hybrid DFT (HSE06) gives S_O in orthorhombic BaZnTe2O7 (Ama2, orthorhombic) (8c site (0.01, 0.14, 0.69)) a transition level above valence band (+2/0) of 1.39 eV and a transition level below conduction band (+2/0) of 2.19 eV.

hybrid DFT (HSE06) predicts that Sc_Hf-Ta_Hf in orthorhombic HfO2 (Pca21, orthorhombic) has a transition level above valence band (+1/0) of 0.57 eV, a transition level below conduction band (+1/0) of 5.52 eV, a transition level above valence band (0/-1) of 4.83 eV, a transition level below conduction band (0/-1) of 1.25 eV, a transition level above valence band (-1/-2) of 5.37 eV and a transition level below conduction band (-1/-2) of 0.71 eV.

r2SCAN with HSE06 band edges gives Ga vacancy in delafossite CuGaO2 (R-3m) (remark: further charges may be stable) a transition level above valence band (-1/-2) of 0.45 eV, a transition level below conduction band (-1/-2) of 2.00 eV, a transition level above valence band (-2/-3) of 0.80 eV and a transition level below conduction band (-2/-3) of 1.65 eV.

hybrid DFT (HSE06) gives interstitial H in BiCuS2 (Pnma) a transition level above valence band (+1/-1) of 0.81 eV and a transition level below conduction band (+1/-1) of 0.49 eV.

hybrid DFT (HSE06) predicts that Te vacancy in Cu2Al2Te3Se (C2) (site 2a at 0 0.74 0) (remark: further charges may be stable) has a transition level above valence band (+2/0) of 0.27 eV, a transition level below conduction band (+2/0) of 1.77 eV, a transition level above valence band (0/-2) of 1.29 eV and a transition level below conduction band (0/-2) of 0.76 eV.

r2SCAN with HSE06 band edges gives V_O in delafossite AgScO2 (remark: further charges may be stable) a transition level above valence band (+2/+1) of 1.05 eV, a transition level below conduction band (+2/+1) of 2.46 eV, a transition level above valence band (+1/0) of 1.68 eV and a transition level below conduction band (+1/0) of 1.84 eV.

r2SCAN+rVV10 with HSE06 band edges gives V_As in orthorhombic Sr3As4 (Fdd2, orthorhombic) (crystallographic site 16b, atomic coordinates (0.09, 0.33, 0.48)) (remark: further charges may be stable) a transition level above valence band (+1/0) of 1.12 eV and a transition level below conduction band (+1/0) of 0.02 eV.

PBE0 gives Si_Y-Si_Y in cubic Y2O3 a transition level above valence band (+3/+2) of 0.93 eV.

r2SCAN with HSE06 band edges predicts that P_Si in monoclinic Li4Ca2MgSi2N6 (C2/m, monoclinic) (remark: further charges may be stable) has a transition level above valence band (+1/-1) of 3.55 eV and a transition level below conduction band (+1/-1) of 1.04 eV.

hybrid DFT (HSE06) gives O_Sb in rhombohedral ordered In0.5Al0.5Sb (R3m, rhombohedral) (Wyckoff position 3a (0, 0, 0.62)) a transition level above valence band (+1/-1) of 0.34 eV and a transition level below conduction band (+1/-1) of 0.82 eV.

r2SCAN with HSE06 band edges gives C_N in γ-TaON (4i site at (0.26, 0, 0.15)) (remark: further charges may be stable) a transition level above valence band (+3/-1) of 1.46 eV and a transition level below conduction band (+3/-1) of 1.91 eV.

r2SCAN with HSE06 band edges gives F_i in rhombohedral BaTiF6 (R-3m, rhombohedral) a transition level above valence band (+1/0) of 1.49 eV, a transition level below conduction band (+1/0) of 5.22 eV, a transition level above valence band (0/-1) of 2.64 eV and a transition level below conduction band (0/-1) of 4.07 eV.

hybrid DFT (HSE06) predicts that W on Ba's site in tetragonal BaTiO3 (P4mm) (remark: By its imaginary polar vibration the perfect crystal would distort at 0 K, and these numbers are for the undistorted form) has a transition level above valence band (+4/+3) of 2.07 eV, a transition level below conduction band (+4/+3) of 1.29 eV, a transition level above valence band (+3/+2) of 2.43 eV and a transition level below conduction band (+3/+2) of 0.92 eV.

hybrid DFT (HSE06) gives F_O-Y_Ge in alpha-quartz GeO2 (P3121, trigonal) a transition level above valence band (+1/0) of 1.23 eV, a transition level below conduction band (+1/0) of 4.24 eV, a transition level above valence band (0/-2) of 5.12 eV and a transition level below conduction band (0/-2) of 0.34 eV.

hybrid DFT (HSE06) gives Te_Sb in rhombohedral CdInSbTe (R3m, rhombohedral) a transition level above valence band (+1/0) of 0.81 eV and a transition level below conduction band (+1/0) of 0.00 eV.

r2SCAN with HSE06 band edges predicts that Al_Si in hexagonal BaHfSi3O9 (P-6c2, hexagonal) (remark: further charges may be stable) has a transition level above valence band (0/-1) of 1.75 eV and a transition level below conduction band (0/-1) of 4.73 eV.